Crystal & Space group & Case & Functional & V/N [Å³/atom] \\
\hline
InLiH₂F₂ & R3m & external pressure of 2 GPa & PET-OMAD-S (machine-learned potential) & 11 \\
wurtzite AlP & P63mc & - & GFN1-xTB (tight binding) & 22 \\